Calculated properties

According to r2SCAN, neutral antisite antimony on the gold sublattice in Sn2AuSb (space group R-3m) (28-atom supercell) has a density of electronic states g(E) within roughly 0.4 eV on either side of the Fermi level of 0.423 states/eV per atom.

At the HSE06 level, a SnNi2Zr2(100) slab (space group P42/mnm) (3.5 Å thick layer) shows a vacuum work function of 3.70 eV.

According to r2SCAN, Na2IrO4 (space group C2/m) has an average volume per atom of 11.9 Å³/atom.

At the PBEsol+DMFT level, a RuTa4(100) slab (space group I4/m) (3.6 Å thick layer) shows a maximum long-time d-shell magnetic moment in the paramagnetic phase of 0.178 μ_B, a largest unscreened (instantaneous) d-shell local moment of 1.554 μ_B and a m*/m_band of 1.081.

According to r2SCAN, a rhenium-for-niobium substitution in Nb2BaO6 (space group Pbam) (1/8 substitution) (remark: doubtful: differences from other cells or methods may come from unequal k-meshes, smearings or other settings) has a largest local spin magnetic moment μ_spin of 0.940 μ_B.

At the r2SCAN level, a thallium-for-tin substitution (next to 4 Si) in ordered Sn0.375Ge0.375Si0.25 (space group Pmm2) (1/12 substitution) shows an a of 4.149 Å, a b of 4.223 Å, a lattice constant c of 12.09 Å, a ⟨d⟩ from the doped site to its 4 NNs of 2.597 Å and a relative change in mean atomic volume of 0.063 %.

At the r2SCAN level, a selenium-for-antimony substitution (site 1 of 3) in Ga7P2As2Sb3 (space group Cm) (1/9 substitution) shows a theoretical occupied-unoccupied gap of 0.000 eV.

At the MACE-MPA-0 (machine-learned potential) level, BaPdNiGa (space group R3m) shows a stiffness matrix element C44 of 11.51 GPa, a VRH Poisson's ratio of 0.326, a longitudinal wave speed cL in a polycrystal of 3.377 km s⁻¹, a vt (polycrystal) of 1.716 km s⁻¹ and a Debye temperature from elastic constants of 200.9 K.

According to HISS, the (001) surface of Sr3MgIn (space group Cmcm) (11.5 Å film) has a theoretical band-gap energy of 0.00 eV.

At the HSE06 level, a Mo8WTa2(001) slab (space group C2/m) (13.6 Å thick layer) shows a theoretical band-gap energy of 0.00 eV.

At the rev-vdW-DF2 level, a neutral Zn vacancy in Sr3ZnN (space group Pm-3m) (35-atom cell, from the pure elements) (remark: doubtful: it includes the strain energy of another functional's geometry) shows an E_f of 0.68 eV.

At the PBEsol level, ScBi3O6 (space group R-3) shows an average volume per atom of 15.7 Å³/atom.